First-principles data

amorphous SiO2 with 2.1 OSiMe3 and 2.1 OH per nm², etch step (*O)3Si(OSi(CH3)3) + H2O(g) → (*O)3Si(OH) + Si(CH3)3(OH)(g) (H2O replacing OSi(CH3)3), at the Si that starts bonded to O at 1.59, O at 1.61, O at 1.65 and O at 1.65 Å, whose 1.59 Å bond breaks, 1.45 nm² cell; transition-state theory on RPBE//r2SCAN+rVV10 (remark: r2SCAN+rVV10 missed its lab check on barriers; one patch of a glass that a learned potential made; one site of one small amorphous model); log10 of the rate of crossing the barrier in s⁻¹ (from the gas at 1 Torr, per free site, 25 °C) -20.1; log10 of the rate of crossing the barrier in s⁻¹ (from the gas at 1 Torr, per free site, 250 °C) -10.7; log10 of the rate of crossing the barrier in s⁻¹ (from the gas at 1 Torr, per free site, 600 °C) -5.5
silicon (100) surface in the 2×1 reconstruction with one chlorine atom at each end of every dimer, etch step (*Si)2(*SiCl)SiCl + HCl(g) → (*Si)(*SiCl)SiCl2 + *SiH (HCl breaking the Si-Si back bond; doped with As; As in place of a subsurface Si, two bonds from the site), 1.18 nm² surface cell; transition-state theory on rev-vdW-DF2//r2SCAN+rVV10 (remark: r2SCAN+rVV10 missed its lab check on barriers; a lower path may exist; a state is metallic, and so sensitive to the k-mesh; for very heavy doping, and the dopant's effect is uncertain by about 0.1 eV; other bonds change too); log10 of the rate of crossing the barrier in s⁻¹ (from the gas at 1 Torr, per free site, 25 °C) -19.9; log10 of the rate of crossing the barrier in s⁻¹ (from the gas at 1 Torr, per free site, 250 °C) -10.1; log10 of the rate of crossing the barrier in s⁻¹ (from the gas at 1 Torr, per free site, 600 °C) -4.9; log10 of the rate constant of crossing the barrier in s⁻¹ (from the adsorbed state, 25 °C) -13.8
Ge(100)-(2×1), with one OH and one H on each dimer, and every OH on the same side of the row, etch step (*Ge)2(*GeH)Ge(OH) + HCl(g) → (*Ge)(*GeH)GeCl(OH) + *GeH (HCl breaking the Ge-Ge back bond), at the Ge that starts bonded to O at 1.80, Ge at 2.44, Ge at 2.45 and Ge at 2.52 Å, whose 2.45 Å bond breaks, 1.28 nm² cell; transition-state theory on RPBE//r2SCAN+rVV10 (remark: r2SCAN+rVV10 missed its lab check on barriers; a higher saddle may lie on the way; a lower path may exist; the saddle covers only a later part of the step); log10 of the rate of crossing the barrier in s⁻¹ (from the gas at 1 Torr, per free site, 25 °C) -30.4; log10 of the rate of crossing the barrier in s⁻¹ (from the gas at 1 Torr, per free site, 250 °C) -16.1; log10 of the rate of crossing the barrier in s⁻¹ (from the gas at 1 Torr, per free site, 600 °C) -8.3